Relaxed structures from a DFT study of Sc on Hf's site next to Sc on Hf's site in HfZrO4 (Pc)

They can include metastable forms and reference structures, such as a clean host or a free molecule. Learned potentials proposed many of the starting structures, and made any amorphous part.

A periodic cell (Hf22O96Sc2Zr24, charge -2), relaxed in r2SCAN:
144
Lattice="-5.2808 -10.1022 5.078 -5.2348 5.0511 -10.1561 5.2962 -5.0511 -10.1561" pbc="T T T"
Zr -0.103 -1.199 -17.73
O -1.396 -4.906 -16.522
O -1.383 0.209 -16.484
O -0.698 -2.169 -15.95
Hf -2.406 -6.216 -15.229
Sc 0.243 -3.853 -15.211
Hf -2.402 -1.187 -15.239
O -3.811 -5.244 -13.968
O -1.196 -4.866 -13.964
O -3.808 -0.191 -13.969
O -1.181 0.2 -13.97
O -4.54 -7.931 -13.413
O -1.905 -7.227 -13.405
O -4.538 -2.888 -13.411
O -1.913 -2.153 -13.401
O 0.732 -2.887 -13.342
Zr -2.743 -8.94 -12.67
Zr -5.378 -6.237 -12.687
Zr -0.124 -6.208 -12.713
Zr -2.739 -3.874 -12.707
Zr 2.497 -3.862 -12.697
Zr -0.108 -1.183 -12.705
Zr -2.752 1.177 -12.703
O -4.045 -10.236 -11.441
O -1.348 -9.888 -11.422
O -4.003 -5.231 -11.413
O 1.253 -5.244 -11.401
O -1.371 -4.851 -11.409
O 3.891 -4.861 -11.409
O -4.002 -0.191 -11.419
O -1.375 0.198 -11.413
O -3.32 -7.895 -10.852
O -5.949 -7.231 -10.855
O -3.311 -2.856 -10.853
O -5.945 -2.185 -10.867
O -3.323 2.194 -10.884
O -0.681 -7.225 -10.846
O 1.959 -2.878 -10.816
O -0.679 -2.178 -10.842
Hf -5.057 -8.938 -10.155
Hf 0.182 -8.942 -10.161
Hf -2.419 -6.224 -10.151
Hf 2.836 -6.228 -10.153
Hf -5.051 -3.865 -10.151
Hf 0.205 -3.873 -10.153
Hf -5.055 1.174 -10.162
Sc -2.434 -11.302 -10.136
Hf -2.422 -1.162 -10.147
O -3.843 -10.285 -8.888
O -1.18 -9.891 -8.868
O -3.811 -5.234 -8.887
O 1.45 -5.244 -8.885
O -6.442 -4.861 -8.891
O -1.18 -4.857 -8.883
O 4.087 -4.867 -8.879
O -3.817 -0.176 -8.893
O -6.446 0.194 -8.902
O -1.167 0.179 -8.889
O -4.562 2.18 -8.37
O -1.906 -12.276 -8.28
O -4.553 -7.928 -8.332
O 0.702 -7.937 -8.329
O -7.189 -7.214 -8.337
O -1.931 -7.211 -8.325
O 3.33 -7.221 -8.339
O -4.556 -2.881 -8.324
O 0.703 -2.89 -8.32
O -7.183 -2.172 -8.347
O -1.928 -2.164 -8.327
Zr -0.158 -11.285 -7.623
Zr -2.772 -8.947 -7.638
Zr 2.499 -8.929 -7.609
Zr -5.4 -6.235 -7.617
Zr -0.137 -6.242 -7.615
Zr -8.034 -3.86 -7.614
Zr -2.771 -3.863 -7.606
Zr 2.495 -3.872 -7.615
Zr -5.395 -1.155 -7.594
Zr -0.139 -1.178 -7.609
Zr -2.797 1.213 -7.557
O -4.019 -10.298 -6.329
O 1.223 -10.29 -6.333
O -1.399 -9.91 -6.325
O -9.294 -5.241 -6.338
O -4.029 -5.246 -6.333
O 1.234 -5.239 -6.336
O -6.66 -4.867 -6.338
O -1.398 -4.868 -6.333
O -3.999 -0.236 -6.34
O -1.382 0.183 -6.333
O -0.693 -12.283 -5.754
O -3.333 -7.917 -5.782
O 1.917 -7.918 -5.78
O -5.965 -7.245 -5.793
O -0.703 -7.238 -5.776
O -8.6 -2.862 -5.79
O -3.328 -2.882 -5.765
O 1.926 -2.856 -5.779
O -5.969 -2.205 -5.778
O -0.711 -2.194 -5.785
O -3.352 2.199 -5.832
Hf 0.193 -13.983 -5.067
Hf -2.439 -11.281 -5.071
Hf -5.076 -8.929 -5.074
Hf 0.183 -8.935 -5.08
Hf -7.71 -6.228 -5.079
Hf -2.452 -6.231 -5.077
Hf -5.079 -3.882 -5.067
Hf 0.183 -3.876 -5.08
Hf -2.468 -1.158 -5.08
O -3.824 -10.296 -3.806
O -1.198 -9.912 -3.803
O -9.082 -5.236 -3.819
O -3.827 -5.243 -3.808
O -6.462 -4.871 -3.817
O -1.198 -4.862 -3.814
O -3.827 -0.209 -3.792
O -1.199 0.188 -3.815
O -4.56 -7.936 -3.26
O -7.195 -7.228 -3.284
O -1.933 -7.217 -3.256
O 0.693 -2.885 -3.262
O -1.937 -2.17 -3.253
O -1.941 -12.262 -3.236
O -4.576 -2.889 -3.249
Zr -2.784 -8.919 -2.535
Zr -5.437 -6.239 -2.512
Zr -0.145 -6.232 -2.544
Zr -2.79 -3.865 -2.534
Zr -0.157 -1.178 -2.54
O -4.037 -10.289 -1.256
O -1.402 -9.906 -1.254
O -4.027 -5.248 -1.254
O -1.4 -4.864 -1.265
O -3.336 -7.918 -0.704
O -5.967 -7.259 -0.732
O -3.352 -2.867 -0.702
O -0.724 -2.194 -0.716
Hf -2.456 -11.272 0
Hf -5.1 -8.917 -0.003
Hf -2.456 -6.222 0.001
O -3.84 -10.294 1.269
O -3.847 -5.245 1.266
O -4.581 -7.936 1.816
